DFT results

[harmonic transition-state theory on r2SCAN+rVV10//rev-vdW-DF2] dissociation of adsorbed CH2CNH into adsorbed CH2CN and H on Cu(111) (remark: the same calculation in rev-vdW-DF2 missed its lab check on barriers): log10 of the forward rate constant in s⁻¹ (200 °C) = 6.1, log10 of the forward rate constant in s⁻¹ (300 °C) = 7.6, log10 of the forward rate constant in s⁻¹ (400 °C) = 8.7, log10 of the backward rate constant in s⁻¹ (300 °C, per site at unit coverages) = 4.6, log10 of the reaction probability per collision from the gas (300 °C) = -0.6
[r2SCAN+rVV10] short-circuited Mo(110)/Hf0.5Zr0.5O2(001)/Mo(110) capacitor with a polar Pca2_1 film, 8 cation planes thick, ordered alloy, bcc Mo strained to fit the film, abrupt single-domain model, polarization counted from cubic fluorite, polarized from bottom to top, with one O vacancy in the outermost layer at the top interface, one per 79 Å², neutral cell, planes counted from the interface that the polarization points away from (remark: not checked against measurements): mean cation Bader charge in cation plane 1 = 2.45 e, mean cation Bader charge in cation plane 2 = 2.67 e, mean cation Bader charge in cation plane 3 = 2.67 e, mean cation Bader charge in cation plane 4 = 2.67 e, mean cation Bader charge in cation plane 5 = 2.67 e, mean cation Bader charge in cation plane 6 = 2.67 e